MnAl<sub>2</sub>O<sub>4</sub> spinel [Fd-3m], transition: Néel | PBE force theorem, Monte Carlo | Néel temperature T_N from force-theorem exchange parameters: 92 K [observed: Néel temperature = 40 K (spinel, 6% Mn on B site)]